{"formula": "Sn₆RhCa₂", "sg": "Amm2, no. 38", "xc": "DFT (r2SCAN)", "imaginary dielectric function ε2 (interband only) at 3 eV": 12, "imaginary dielectric function ε2 (interband only) at 5 eV": 6.3}
{"formula": "ZnAgPtBa₂", "sg": "P2₁/m, no. 11", "xc": "DFT (r2SCAN)", "450 nm reflectance [%]": 43, "550 nm reflectance [%]": 45, "633 nm reflectance [%]": 48, "650 nm reflectance [%]": 50}